We ran HSE06 on r2SCAN+rVV10 geometries on Ca-substituted perovskite BaZrO₃ (6 Ca on Ba sites per 8 formula units) (one quasi-random cell, stress-free) (remark: not checked against measurements; the perovskite cell's tilts and polarity may come from its cation order) and found that its ΔE_f w.r.t. 0.25 BaZrO₃ + 0.75 CaZrO₃ (both perovskite) is 128.9 meV per formula unit.
When a free-standing (111) film of 5 cation layers cut from polar orthorhombic (Pca21) HfO2 (polar axis c, at +3% biaxial strain, bare) is calculated with r2SCAN+rVV10 (remark: not checked against measurements), the ΔE_bulk of the parent crystal at the same strain vs. the strain-free m-phase (P21/c) is 112.7 meV per cation and the vacuum level of the positively polarized surface relative to the negatively polarized surface is -0.81 eV.
We ran r2SCAN+rVV10//rev-vdW-DF2 on RhH(ads) → Rh(ads) + H(ads) on mixed Al/Rh-terminated RhAl(110) (remark: the same calculation in rev-vdW-DF2 missed its lab check) and found that its barrier height from the adsorbed reactant to the transition state is 0.11 eV.
We ran DFT-r2SCAN on wurtzite GaN with Zn on 8.33% of the cation sites and Ti on 8.33% of the cation sites ((0001) film at +2% biaxial strain, one quasi-random Ga40Zn4Ti4N48 cell) (remark: not checked against measurements) and found that its a lattice parameter is 3.267 Å and its cell parameter c is 5.125 Å.
We ran HSE06 on r2SCAN geometries on an O atom (bonded to 1 In, 1 Ga and 2 Zn; 3.22 Å from the defect) at an O vacancy holding one H (charge +1; as H on metal; the missing O was bonded to 1 In, 1 Ga and 2 Zn; nearest metals Zn at 1.8 Å, In at 2.2 Å, Zn at 2.3 Å, Zn at 3.0 Å and Ga at 3.1 Å) in amorphous InGaZnO₄ generated with a cooling rate of 3 K/ps (remark: such values missed their lab check; a learned potential made the glass) and found that its ¹⁷O quadrupole coupling C_Q (eQV_zz/h) is 2.41 MHz.
We ran LC-ωPBE-D3(BJ)/SMD//B3LYP-D4 on the aqueous cleavage of the B-O bond of B(OH)2-OPO(OH)2 (a cluster model of borophosphosilicate glass) by acid hydrolysis with H3O⁺ (3 further explicit waters, etchant at 1 mol/L, associative path) (remark: this method missed its lab check; the change with temperature is unreliable; probably too high, as the hydronium must stay beside the bond) and found that its log10 of the Eyring rate constant per bond (s⁻¹) at 80 °C and 1 M etchant is 4.3 and its log10 of the Eyring rate constant per bond (s⁻¹) at 160 °C and 1 M etchant is 3.8.
We ran a collision-limit estimate on ωB97M-V//PBE0-D3(BJ) on the gas-phase reaction WO(OtBu)4 → WO(OtBu)3 + OtBu (remark: not checked against measurements) and found that its log10(k∞,max/s⁻¹) at 200 °C is -15.9, its log10(k∞,max/s⁻¹) at 300 °C is -9.3 and its log10(k∞,max/s⁻¹) at 400 °C is -4.7.
When an O atom (in C10H14IrO4; bonded to C; accepting 2 H bonds from O) of the adsorbed product of the step O-H* + Ir(acac)3 → O-Ir(acac)2* + Hacac on hydroxylated α-Al₂O₃ (0001) facet with bridge-bonded OH at a surface concentration of 15.3/nm² (coverage 0.73 per nm²) is calculated with r2SCAN on r2SCAN+rVV10 geometries (remark: the product may have lower forms), the Bader effective charge of oxygen in the ground state is -1.22 e, the Bader atomic charge q(O) in the core-hole final state, hole charge counted is -0.74 e and the Bader electron gain ΔN of the adsorbate in response to core ionization (overestimates the transferred charge) is 0.17.
When the gas-phase reaction ZnCl(NiPr2) → ZnHCl + iPrN=CMe2 is calculated with r2SCAN-D4//PBE0-D3(BJ) (remark: not checked against measurements), the heat of reaction at 298 K (ΔH, negative if exothermic) is 82.6 kJ/mol.
When an O atom (bonded to 4 Zn; 3.09 Å from the defect) at interstitial H (charge -1; as H on metal; nearest metals Zn at 1.6 Å, Zn at 1.7 Å, Zn at 2.2 Å, Zn at 2.8 Å and Zn at 3.2 Å) in amorphous Ga-Zn-O with Ga:Zn = 1:5 is calculated with HSE06 on r2SCAN geometries (remark: such values missed their lab check; a learned potential made the glass; usually not the lowest form at this charge; includes a lasting rearrangement of the glass; the sign means little, as η is near 1), the ¹⁷O quadrupole coupling C_Q (eQV_zz/h) is 2.63 MHz.
We ran a collision-limit estimate on ωB97M(2)//PBE0-D3(BJ) on the gas-phase reaction BF3(NH2Me) → BF3 + MeNH2 (remark: not checked against measurements) and found that its log10(k∞,max/s⁻¹) at 200 °C is 6.5, its log10(k∞,max/s⁻¹) at 300 °C is 8.5 and its log10(k∞,max/s⁻¹) at 400 °C is 9.9.
We ran r2SCAN+rVV10//rev-vdW-DF2 on the dissociation of adsorbed H₂ into 2 H adatoms on Mo(110) with N(CH₃)₂ preadsorbed at 4.5 nm⁻² (1.12 nm² cell) (remark: the same calculation in rev-vdW-DF2 missed its lab check on clean surfaces' barriers; the layer rearranges into a higher form than its reference, and a lower one may exist; no saddle, as the path falls straight to the products; the top lies below the separated reactants or products) and found that its ΔE from the separately adsorbed products to the top of the proposed path is 1.51 eV and its maximum energy along the proposed reaction path, relative to the gas-phase reactant is -0.16 eV.
When the gas-phase dissociative ionization e⁻ + GaMe(NMe3) → GaMe⁺ + NMe3 + 2 e⁻ is calculated with ωB97M-V//ωB97X-D3(BJ) (remark: not checked against measurements), the minimum energy thermochemically required for the reaction at 0 K is 8.26 eV.
We ran r2SCAN-D4//ωB97X-D3(BJ) on the gas-phase ion-pair formation e⁻ + SiH2(tBu) → SiH(tBu)⁺ + H⁻ + e⁻ (remark: not checked against measurements) and found that its minimum energy thermochemically required for the reaction at 0 K is 9.91 eV.
When CF(ads) on C-precovered Ru(0001) with an C areal density of 3.9 × 10^14 cm⁻² (1.02 nm² cell) is calculated with rev-vdW-DF2 (remark: the search may have missed a lower arrangement of the layer), the d(C_ads–Ru_surf), shortest is 2.02 Å and the length of the C–F bond in the adsorbed state is 1.32 Å.
When a C atom (bonded to 3 H and C; one of 2 alike) of intact adsorbed iPrOH on hydroxylated m-ZrO₂(-111) slab with 4.5 bridge-bonded OH per nm² of surface (coverage 0.75 per nm²) is calculated with HSE06 ΔSCF on r2SCAN+rVV10 geometries (remark: not checked against measurements; a bond of the surface opens), the core-level C 1s binding-energy shift (relative to C bonded to 3 H and C in gaseous iPrOH) is -0.88 eV.
When the reaction AsH3 → AsH2* + H* (opening one of the surface's Si-O bonds) on dried amorphous SiO2, with strained, exposed Si and 1.4 free OH per nm² (1.45 nm² cell) is calculated with rev-vdW-DF2//r2SCAN+rVV10 (remark: r2SCAN+rVV10 missed its lab check on barriers; one patch of a glass that a learned potential made; the slab has a lower form), the barrier height measured from the adsorbed state is 1.15 eV and the apparent activation energy relative to the separated reactants is 0.79 eV.
When an N dangling bond (backed by three Ga) with added H near the interface of SiO2 on the polar faces of Al0.25Ga0.75N (1.1 Å into the Al0.25Ga0.75N from interface 2, the N face, (000-1), of Al0.25Ga0.75N against SiO2) is calculated with DFT-HSE06 (remark: one site in one model; shallow levels aren't counted; a lower structure may be missing), the charge state stable throughout the band gap of Al₀.₂₅Ga₀.₇₅N is 0.00 e.
We ran RPBE on the bcc Mo(110) / 7.5 Cl atoms per nm² / CsCl-type NiAl(110) junction (listed from the bottom up, matched at 9:6 surface cells, strained by up to 2.5%, each crystal's close-packed rows turned from the last one's by 16°) (remark: the same calculation in r2SCAN missed its lab check; an idealized interface; a small or negative work is unsure) and found that its work of separation along the weakest cleavage plane is -0.10 J/m2.
When a 6-atom Re cluster on graphene (lowest form found, unreacted with the surface) is calculated with r2SCAN+rVV10 (remark: this method missed its lab check), the E_b/n relative to isolated adatoms (positive = attractive) is 4.17 eV, the dissociation energy for loss of one atom as an isolated adatom is 6.26 eV, the energy per atom relative to the bulk metal is 3.58 eV, the average energy per atom needed to remove all atoms of the cluster from the surface to vacuum as free atoms is 4.38 eV, the fragmentation energy into adsorbed clusters of 4 and 2 atoms is 6.97 eV and the fragmentation energy into adsorbed clusters of 3 and 3 atoms is 7.85 eV.
When MoO₂Cl* on the Mo/N-terminated β-Mo₂N(001) surface is calculated with rev-vdW-DF2 (remark: this method missed its lab check), the chemisorption or physisorption energy (negative if bound) is -5.43 eV and the ΔE_f [Mo(s), HCl(g), H₂O(g), H₂(g) reference] is -3.65 eV.
We ran HISS on amorphous indium zinc oxide (1:3 In:Zn) with one O replaced by F (at an O site originally bonded to Zn at 1.95 Å, Zn at 2.00 Å, Zn at 2.03 Å, In at 2.05 Å) (remark: a learned potential made the glass; not checked against measurements; one site in one model) and found that its reaction energy for filling the oxygen vacancy with ½F₂ (charge state 0 → +1, Fermi level at the CBM, negative if favorable) is -3.98 eV and its reaction energy for filling the oxygen vacancy with ½F₂ (charge state +2 → +1, Fermi level at the CBM, negative if favorable) is -4.90 eV.
When the gas-phase dissociative electron attachment e⁻ + GaH2Ph → GaHPh + H⁻ is calculated with CCSD(T)//ωB97X-D3(BJ) (remark: not checked against measurements), the minimum energy thermochemically required for the reaction at 0 K is 2.77 eV.
We ran scalar-relativistic LDA on a single gas-phase pair of neutral Mo and Pb atoms (lowest electronic state found, spin-unrestricted) (remark: unlike r2SCAN's) and found that its N↑ − N↓ at 1.4 Å separation is 0.00.